DFT results

(101) surface of α-cristobalite SiO₂ with a single-silanol density of 4.9 nm⁻², surface O atom (bonded to Si, and to Si of the adsorbate; level with the adsorbate-free surface's top heavy atom) beside the adsorbed product of the step O-SiMe2(NMe2)* + HCOOH → O-SiMe2(O2CH)* + HNMe2 (earlier: SiMe2(NMe2)2 binds at O-H and loses NMe2 as HNMe2), coverage = 0.61/nm2
functional: PBEsol ΔSCF on r2SCAN+rVV10 geometries
remark: its lab check passed, but had no case like this; the product may have lower forms
E_B(O 1s) (adsorbate-free surface E_vac = 0, calibrated to one experimental line): 538.01 eV
ΔE_B(O 1s) relative to the substrate line: 0.07 eV